| Formula | Symmetry | Case | Theory | Remark | Result |
|---|---|---|---|---|---|
| FeFrF6 | R-3 | on the lattice of FrOsF6 | GGA-PBEsol | - | lowest optical phonon frequency at Γ (imaginary shown as negative) 30.12 cm^-1 |
| AuAgY2Te | P-6m2 | at 6 GPa | GGA-PBEsol | - | lowest optical phonon frequency at Γ (imaginary shown as negative) 42.02 cm^-1 |
| Zn2Mg3Se5 | I-4m2 | +1% uniaxial strain along [110] | GGA-PBEsol | - | lowest optical phonon frequency at Γ (imaginary shown as negative) 46.08 cm^-1; ⟨ε_∞⟩ 5.684; directionally averaged long-wavelength refractive index 2.384 |
| CrNiSe2 | P-31m | - | r²SCAN | not the ground state; doubtful | lowest optical phonon frequency at Γ (imaginary shown as negative) -292.5 cm^-1 |
| B4NAs3 | Pmm2 | - | PET-OMat-S (machine-learned potential) | - | lowest optical phonon frequency at Γ (imaginary shown as negative) -276.8 cm^-1 |
| Co2LuGe2 | I4/mmm | +3% uniaxial strain along [001] | MACE-MPA-0 (machine-learned potential) | - | lowest optical phonon frequency at Γ (imaginary shown as negative) 31.63 cm^-1 |
| Rh2AlSc | Fm-3m | - | GGA-PBEsol | - | lowest optical phonon frequency at Γ (imaginary shown as negative) 191.9 cm^-1 |
| chalcopyrite TlAgSe2 | - | - | PET-OMAD-S (machine-learned potential) | - | lowest optical phonon frequency at Γ (imaginary shown as negative) 32.63 cm^-1 |